DFT results

Task: estimate the r2SCAN+D4 result for a neutral vacant Cd site (VCd) in CsAuCdSe2 in No. 12 (pure-element reservoirs, 30-atom supercell) (remark: doubtful: it includes the strain energy of another functional's geometry).
Answer: ΔEf 3.22 eV

Q: What does DFT-PBEsol give for neutral B at an interstitial site (B_i) in YbSi3 in No. 139 (64-atom host supercell)?
A: The density of states within about 0.4 eV of the Fermi energy is 0.755 states/eV per atom.

Task: estimate the DFT-r2SCAN result for BaMgGe in Pnma (remark: doubtful).
Answer: c lattice constant 8.674 Å

Task: estimate the SevenNet-0 (machine-learned potential) result for a neutral vacant Zr site (VZr) in LaZrTe3 in No. 12 (pure-element reservoirs, 30-atom supercell).
Answer: ΔEf 1.79 eV